| crystal | system | method | remark | result |
|---|---|---|---|---|
| P at the Σ9 symmetric tilt GB in bcc Mo with boundary plane (221) and tilt axis [11̄0] | substituting for Mo, 3.36 solute atoms per nm² | PBEsol + Landauer transport | the same calculation in r2SCAN missed its lab check on pure metals' clean boundaries; may not be converged | specific resistance added to the clean boundary's 0.147 fΩ m²; specific resistance 0.993 fΩ m²; mean electron reflection probability 55.1 %; Landauer conductance per area 0.5553 ×10¹⁵ S/m² |
| carbon at a Σ7 (0001) twist boundary in hexagonal close-packed ruthenium | interstitial, 2.26 solute atoms per nm² | r²SCAN + Landauer transport | this method missed its lab check on pure metals' clean boundaries; the solute changed the boundary's structure; may not be converged | specific resistance added to the clean boundary's -0.044 fΩ m²; specific resistance 0.583 fΩ m²; mean electron reflection probability 49.6 %; Landauer conductance per area 0.8505 ×10¹⁵ S/m² |
| interstitial carbon in the asymmetric Σ17 (1 5̄ 5)/(7̄ 1̄ 1) boundary with 61.9° misorientation in fluorite-structured CoSi₂ | site ranked 35 of 107 from the most stable by a learned potential, 0.99 solute atoms per nm² | PBEsol + Landauer transport | the same calculation in r2SCAN missed its lab check on pure metals' clean boundaries; it moved off that site as it relaxed; may depend on the cell's size; may not be converged | specific resistance added to the clean boundary's 0.21 fΩ m²; specific resistance 3.07 fΩ m²; mean electron reflection probability (incident from the (1 -5 5) grain) 71.3 %; mean electron reflection probability (incident from the (-7 -1 1) grain) 71.1 %; Landauer conductance per area 0.2316 ×10¹⁵ S/m² |
| C-doped Σ7 (321)[1̄11] symmetric tilt grain boundary of fcc Cu | interstitial, 4.18 solute atoms per nm² | LAK + Landauer transport | the same calculation in r2SCAN missed its lab check on pure metals' clean boundaries; may not be converged | specific resistance added to the clean boundary's 0.404 fΩ m²; specific resistance 0.566 fΩ m²; mean electron reflection probability 39.2 %; Landauer conductance per area 0.6927 ×10¹⁵ S/m² |
| CsCl-type NiAl Σ3 (111)[11̄0] symmetric tilt boundary with interstitial B | 3.52 solute atoms per nm² | PBEsol + Landauer transport | the same calculation in r2SCAN missed its lab check on pure metals' clean boundaries; may not be converged | specific resistance added to the clean boundary's 0.157 fΩ m²; specific resistance 0.837 fΩ m²; mean electron reflection probability 47.6 %; Landauer conductance per area 0.5687 ×10¹⁵ S/m² |
| Si substituting for Al at the Σ3 (111)[1-10] symmetric tilt grain boundary in CsCl-type RuAl | 1.62 solute atoms per nm² | LAK + Landauer transport | the same calculation in r2SCAN missed its lab check on pure metals' clean boundaries; the solute hardly binds there; the solute's site lies off the boundary plane; may not be converged | specific resistance added to the clean boundary's -0.070 fΩ m²; specific resistance 1.45 fΩ m²; mean electron reflection probability 66.8 %; Landauer conductance per area 0.4597 ×10¹⁵ S/m² |
| Al at the Σ9 symmetric tilt GB in fcc Ir with boundary plane (221) and tilt axis [11̄0] | substituting for Ir, 1.13 solute atoms per nm² | LAK + Landauer transport | the same calculation in r2SCAN missed its lab check on pure metals' clean boundaries; may not be converged | specific resistance added to the clean boundary's 0.088 fΩ m²; specific resistance 0.763 fΩ m²; mean electron reflection probability 59.5 %; Landauer conductance per area 0.7799 ×10¹⁵ S/m² |
| interstitial B at the (101) twin boundary in C54 TiSi2 | 2.49 solute atoms per nm², with a the shortest axis and c the longest | LAK + Landauer transport | the same calculation in r2SCAN missed its lab check on pure metals' clean boundaries; the solute hardly binds there; the solute's site lies off the boundary plane; may not be converged | specific resistance added to the clean boundary's 0.65 fΩ m²; specific resistance 1.62 fΩ m²; mean electron reflection probability 51.1 %; Landauer conductance per area 0.3164 ×10¹⁵ S/m² |
| interstitial C at the (111) twin boundary in MnP-type NiSi | 2.63 solute atoms per nm² | r²SCAN + Landauer transport | this method missed its lab check on pure metals' clean boundaries; the functionals differ widely on the added resistance; may not be converged | specific resistance added to the clean boundary's -0.12 fΩ m²; specific resistance 1.43 fΩ m²; mean electron reflection probability 46.8 %; Landauer conductance per area 0.3258 ×10¹⁵ S/m² |
| O in the Σ = 5 (310) symmetric tilt boundary of fcc Rh, tilt axis [001] | interstitial, 1.09 solute atoms per nm² | r²SCAN + Landauer transport | this method missed its lab check on pure metals' clean boundaries; may not be converged | specific resistance added to the clean boundary's 0.001 fΩ m²; specific resistance 0.526 fΩ m²; mean electron reflection probability 55.4 %; Landauer conductance per area 1.054 ×10¹⁵ S/m² |
| Mg-substituted (112)[11̄0] STGB (Si site) of C11b MoSi₂ | 1.22 solute atoms per nm² | PBEsol + Landauer transport | the same calculation in r2SCAN missed its lab check on pure metals' clean boundaries; the functionals differ widely on the added resistance; may not be converged; sensitive to the cell, as the crystal has few channels | specific resistance added to the clean boundary's 0.4 fΩ m²; specific resistance 14.2 fΩ m²; mean electron reflection probability 67.1 %; Landauer conductance per area 0.04741 ×10¹⁵ S/m² |